DFT results

Q: What does harmonic transition-state theory on optB88-vdW//rev-vdW-DF2 give for the loss of one H atom from adsorbed CH3CH2CH to the Ir(211) surface, leaving CH3CH2C* and H* (remark: the same calculation in rev-vdW-DF2 missed its lab check on barriers)?
A: The base-10 logarithm of the forward reaction rate constant in s⁻¹ at 200 °C is 10.2, the base-10 logarithm of the forward reaction rate constant in s⁻¹ at 300 °C is 10.7, the base-10 logarithm of the forward reaction rate constant in s⁻¹ at 400 °C is 11.1 and the 300 °C reverse rate constant per site at unit coverages, log10(k/s⁻¹) is 5.7.

Task: estimate the harmonic transition-state theory on RPBE//rev-vdW-DF2 result for scission of chemisorbed SiF into F and Si adatoms on Si-terminated CoSi2(111) (remark: the saddle has no imaginary mode on a rigid slab).
Answer: base-10 logarithm of the forward reaction rate constant in s⁻¹ at 200 °C 0.8, base-10 logarithm of the forward reaction rate constant in s⁻¹ at 300 °C 2.9, base-10 logarithm of the forward reaction rate constant in s⁻¹ at 400 °C 4.4 and 300 °C reverse rate constant per site at unit coverages, log10(k/s⁻¹) 6.5

Task: estimate the harmonic transition-state theory on optB88-vdW//rev-vdW-DF2 result for SiCl2SiCl3(ads) → SiCl3(ads) + SiCl2(ads) on Mo3Si(110) with Si termination (remark: the same calculation in rev-vdW-DF2 missed its lab check on barriers).
Answer: base-10 logarithm of the forward reaction rate constant in s⁻¹ at 200 °C 8.3, base-10 logarithm of the forward reaction rate constant in s⁻¹ at 300 °C 9.1, base-10 logarithm of the forward reaction rate constant in s⁻¹ at 400 °C 9.6 and 300 °C reverse rate constant per site at unit coverages, log10(k/s⁻¹) 4.1

Q: What does harmonic transition-state theory on r2SCAN+rVV10//rev-vdW-DF2 give for the loss of one Br atom from adsorbed CH3Br to the Mo(111) surface, leaving CH3* and Br* (remark: the same calculation in rev-vdW-DF2 missed its lab check on barriers)?
A: The base-10 logarithm of the forward reaction rate constant in s⁻¹ at 200 °C is 11.8, the base-10 logarithm of the forward reaction rate constant in s⁻¹ at 300 °C is 11.9, the base-10 logarithm of the forward reaction rate constant in s⁻¹ at 400 °C is 12.0, the 300 °C reverse rate constant per site at unit coverages, log10(k/s⁻¹) is -11.2 and the log10 γ at 300 °C, γ = reaction probability per gas-surface collision is 0.0.

Task: estimate the harmonic transition-state theory on rev-vdW-DF2 result for the reaction CH3OH* → CH3* + OH* on Si-terminated IrSi(011) (axes b < a < c) (remark: this method missed its lab check on barriers).
Answer: base-10 logarithm of the forward reaction rate constant in s⁻¹ at 200 °C 2.5, base-10 logarithm of the forward reaction rate constant in s⁻¹ at 300 °C 4.4, base-10 logarithm of the forward reaction rate constant in s⁻¹ at 400 °C 5.8, 300 °C reverse rate constant per site at unit coverages, log10(k/s⁻¹) -11.4 and log10 γ at 300 °C, γ = reaction probability per gas-surface collision -3.9

Task: estimate the harmonic transition-state theory on rev-vdW-DF2 result for CH2CH* → C2H2* + H* on the Si-terminated C54-TiSi2(111) surface (remark: this method missed its lab check on barriers).
Answer: base-10 logarithm of the forward reaction rate constant in s⁻¹ at 200 °C 7.1, base-10 logarithm of the forward reaction rate constant in s⁻¹ at 300 °C 8.1, base-10 logarithm of the forward reaction rate constant in s⁻¹ at 400 °C 8.9 and 300 °C reverse rate constant per site at unit coverages, log10(k/s⁻¹) 7.5

Q: What does harmonic transition-state theory on optB88-vdW//rev-vdW-DF2 give for bond scission in Si2H6* giving SiH3SiH2* + H* on Si-terminated tetragonal MoSi2(112) after adsorption of an additional 16.9 Si atoms nm⁻² (1.24 nm² cell) (remark: the same calculation in rev-vdW-DF2 missed its lab check on clean surfaces' barriers; the surface itself rearranges; the layer rearranges into a lower form than its reference; the layer has a lower arrangement that the search missed; counts from the reactant's rearranged layer)?
A: The base-10 logarithm of the forward reaction rate constant in s⁻¹ at 200 °C is 9.2, the base-10 logarithm of the forward reaction rate constant in s⁻¹ at 300 °C is 9.7, the base-10 logarithm of the forward reaction rate constant in s⁻¹ at 400 °C is 10.1 and the 300 °C reverse rate constant per site at unit coverages, log10(k/s⁻¹) is -0.8.

Q: What does harmonic transition-state theory on r2SCAN+rVV10//rev-vdW-DF2 give for the reaction CH3CC* → CH2CC* + H* on Ru(10-15) (remark: the same calculation in rev-vdW-DF2 missed its lab check on barriers)?
A: The base-10 logarithm of the forward reaction rate constant in s⁻¹ at 200 °C is 9.9, the base-10 logarithm of the forward reaction rate constant in s⁻¹ at 300 °C is 10.3, the base-10 logarithm of the forward reaction rate constant in s⁻¹ at 400 °C is 10.6 and the 300 °C reverse rate constant per site at unit coverages, log10(k/s⁻¹) is 7.0.

Task: estimate the harmonic transition-state theory on rev-vdW-DF2 result for the splitting of surface-bound Mo(NH2)F5 into surface-bound Mo(NH)F5 and one hydrogen adatom on the (001) face of beta-Mo2N terminated by molybdenum and nitrogen (remark: this method missed its lab check on barriers).
Answer: base-10 logarithm of the forward reaction rate constant in s⁻¹ at 200 °C 2.0, base-10 logarithm of the forward reaction rate constant in s⁻¹ at 300 °C 3.9, base-10 logarithm of the forward reaction rate constant in s⁻¹ at 400 °C 5.3 and 300 °C reverse rate constant per site at unit coverages, log10(k/s⁻¹) 1.6

Q: What does harmonic transition-state theory on r2SCAN+rVV10//rev-vdW-DF2 give for the loss of one H atom from adsorbed CHCHCHCHCHO to the Rh(111) surface, leaving CHCHCHCHCO* and H* (remark: the same calculation in rev-vdW-DF2 missed its lab check on barriers; the slab's lower magnetic state isn't used)?
A: The base-10 logarithm of the forward reaction rate constant in s⁻¹ at 200 °C is 10.8, the base-10 logarithm of the forward reaction rate constant in s⁻¹ at 300 °C is 11.2, the base-10 logarithm of the forward reaction rate constant in s⁻¹ at 400 °C is 11.5 and the 300 °C reverse rate constant per site at unit coverages, log10(k/s⁻¹) is 6.0.

Q: What does harmonic transition-state theory on RPBE//rev-vdW-DF2 give for dissociation of adsorbed CH into adsorbed C and H atoms on the N/Ti-terminated TiN(100) surface?
A: The base-10 logarithm of the forward reaction rate constant in s⁻¹ at 200 °C is -1.0, the base-10 logarithm of the forward reaction rate constant in s⁻¹ at 300 °C is 1.6, the base-10 logarithm of the forward reaction rate constant in s⁻¹ at 400 °C is 3.4 and the 300 °C reverse rate constant per site at unit coverages, log10(k/s⁻¹) is 9.0.

Task: estimate the harmonic transition-state theory on r2SCAN+rVV10//rev-vdW-DF2 result for the reaction cyclo[CH(SiH2)CHCHCHCH]* → cyclo[CH(SiH)CHCHCHCH]* + H* on Si-terminated TaSi2(10-12) (remark: the same calculation in rev-vdW-DF2 missed its lab check on barriers).
Answer: base-10 logarithm of the forward reaction rate constant in s⁻¹ at 200 °C 5.6, base-10 logarithm of the forward reaction rate constant in s⁻¹ at 300 °C 6.9, base-10 logarithm of the forward reaction rate constant in s⁻¹ at 400 °C 7.9 and 300 °C reverse rate constant per site at unit coverages, log10(k/s⁻¹) 7.2